Simulation summary

At the optB86b-vdW level, a SnSSe (Se-Sn-S from the bottom) on ZrS2 bilayer with the ZrS2 layer on AbC and the SnSSe layer on CbA sites (bottom-up stacking notation, uppercase anions, strained into a commensurate 1×1 cell) (remark: not checked against measurements) shows an electrostatic potential step (vacuum above minus below) of -221.6 mV.